DFT results

We ran r2SCAN+rVV10 on C13H13AgN4O4S (#2) and found that its first-neighbor distance r(C–S) is 1.77 angstrom and its first-neighbor distance r(Ag–N) is 2.26 angstrom. We ran r²SCAN on Ti2PtSi2 (#127) and found that its NN Si–Si separation is 2.31 angstrom, its first-neighbor distance r(Pt–Si) is 2.42 angstrom and its first-neighbor distance r(Ti–Si) is 2.60 angstrom. When LuNi (#62) is calculated with r²SCAN, the NN Ni–Ni separation is 2.46 angstrom and the first-neighbor distance r(Lu–Ni) is 2.80 angstrom. When Mg2Ag3Sn2 (Immm) is calculated with r²SCAN, the first-neighbor distance r(Mg–Ag) is 2.84 angstrom and the first-neighbor distance r(Ag–Sn) is 2.86 angstrom. When Y6PdAl2 (P42/mnm) is calculated with r²SCAN, the first-neighbor distance r(Y–Pd) is 2.98 angstrom and the first-neighbor distance r(Y–Al) is 3.13 angstrom. When Fr2Li3I5 (#12) is calculated with r2SCAN+rVV10, the first-neighbor distance r(Li–I) is 2.72 angstrom and the first-neighbor distance r(Fr–I) is 3.85 angstrom. When Y3BiS6 (R-3) is calculated with r2SCAN+rVV10, the first-neighbor distance r(Y–S) is 2.70 angstrom and the first-neighbor distance r(Bi–S) is 2.74 angstrom. We ran r2SCAN+rVV10 on La3RuBr3 (#214) and found that its first-neighbor distance r(La–Ru) is 2.84 angstrom and its first-neighbor distance r(La–Br) is 3.15 angstrom. We ran r2SCAN+rVV10 on TlAuI2Cl2 (C2/c) and found that its first-neighbor distance r(Au–Cl) is 2.31 angstrom, its first-neighbor distance r(Au–I) is 2.66 angstrom and its first-neighbor distance r(Tl–Cl) is 3.30 angstrom. When sodium hexafluoroplatinate(IV) (Na2PtF6) (#136) is calculated with r²SCAN, the first-neighbor distance r(Pt–F) is 1.95 angstrom and the first-neighbor distance r(Na–F) is 2.24 angstrom. When Au2InGaTe4 (#82) is calculated with r2SCAN+rVV10, the first-neighbor distance r(Ga–Te) is 2.65 angstrom, the first-neighbor distance r(Au–Te) is 2.71 angstrom and the first-neighbor distance r(In–Te) is 2.81 angstrom. When Pt5Zn2Ge (#55) is calculated with r²SCAN, the first-neighbor distance r(Pt–Ge) is 2.53 angstrom and the first-neighbor distance r(Pt–Zn) is 2.63 angstrom. When UPtIn (#189) is calculated with r²SCAN, the first-neighbor distance r(Pt–In) is 2.78 angstrom and the first-neighbor distance r(U–Pt) is 3.06 angstrom. We ran r²SCAN on Ca3Mg7Rh4 (#12) and found that its first-neighbor distance r(Mg–Rh) is 2.62 angstrom and its first-neighbor distance r(Ca–Rh) is 2.97 angstrom. When La2AuInSe5 (#36) is calculated with r2SCAN+rVV10, the first-neighbor distance r(Au–Se) is 2.47 angstrom, the first-neighbor distance r(In–Se) is 2.59 angstrom and the first-neighbor distance r(La–Se) is 3.05 angstrom. When La12Ni5Ga (#71) is calculated with r²SCAN, the NN Ni–Ni separation is 2.69 angstrom, the first-neighbor distance r(La–Ni) is 2.77 angstrom and the first-neighbor distance r(La–Ga) is 3.47 angstrom. When CoTaTe2 (#14) is calculated with r2SCAN+rVV10, the NN Co–Co separation is 2.46 angstrom, the first-neighbor distance r(Co–Te) is 2.55 angstrom and the first-neighbor distance r(Co–Ta) is 2.61 angstrom. We ran r2SCAN+rVV10 on C3H3CsN2O3S (#14) and found that its first-neighbor distance r(N–H) is 1.02 angstrom, its first-neighbor distance r(C–H) is 1.08 angstrom, its first-neighbor distance r(C–N) is 1.33 angstrom, its NN C–C separation is 1.39 angstrom, its first-neighbor distance r(O–S) is 1.46 angstrom and its first-neighbor distance r(Cs–O) is 3.08 angstrom. We ran r²SCAN on LaAu2ZnGe (#119) and found that its first-neighbor distance r(Au–Ge) is 2.58 angstrom, its first-neighbor distance r(Au–Zn) is 2.58 angstrom and its first-neighbor distance r(La–Au) is 3.41 angstrom. We ran r²SCAN on Ir7Si (#225) and found that its NN Ir–Ir separation is 2.70 angstrom and its first-neighbor distance r(Ir–Si) is 2.70 angstrom. We ran r2SCAN+U on Ba3Cr2PuO9 (#164) and found that its first-neighbor distance r(Cr–O) is 1.98 angstrom, its first-neighbor distance r(Pu–O) is 2.06 angstrom and its first-neighbor distance r(Ba–O) is 2.77 angstrom. When MgNi4Al3 (#166) is calculated with r²SCAN, the first-neighbor distance r(Ni–Al) is 2.44 angstrom and the first-neighbor distance r(Mg–Ni) is 2.53 angstrom. We ran r2SCAN+rVV10 on C10H11Br2CuNO5S (P-1) and found that its first-neighbor distance r(H–O) is 0.98 angstrom, its first-neighbor distance r(H–C) is 1.08 angstrom, its first-neighbor distance r(C–O) is 1.29 angstrom, its first-neighbor distance r(N–C) is 1.29 angstrom, its NN C–C separation is 1.37 angstrom and its first-neighbor distance r(O–S) is 1.44 angstrom. When TlAgOsCl6 (#5) is calculated with r2SCAN+rVV10, the first-neighbor distance r(Os–Cl) is 2.33 angstrom, the first-neighbor distance r(Ag–Cl) is 2.62 angstrom and the first-neighbor distance r(Tl–Cl) is 3.07 angstrom.